Computed values

r²SCAN+rVV10 run on ordered VS1.5Se0.5 in P3m1 finished: magnetization M = 0.32 μB per atom
DFT-PBEsol run on FePd6Ru in P4/mmm (remark: doubtful) finished: magnetization M = 0.29 μB per atom
DFT-PBEsol run on ThCr2Ge2 in I4/mmm, external pressure of 7.5 GPa finished: magnetization M = 0.00 μB per atom
DFT-HSE06 run on CoAg7 in Fm-3m (remark: not the ground state) finished: magnetization M = 0.26 μB per atom
DFT (LDA) run on Fe6GaSi in P-6m2 finished: magnetization M = 1.26 μB per atom
HSE03 run on NpBr3 in P63/m, +2.4% biaxial strain parallel to (0001) finished: magnetization M = 1.00 μB per atom
DFT (LDA) run on TiAu2 in I4/mmm, +3.6% shear strain between [100] and [001] finished: magnetization M = 0.00 μB per atom
DFT-r2SCAN run on Co5Ga3 in Cmmm finished: magnetization M = 0.74 μB per atom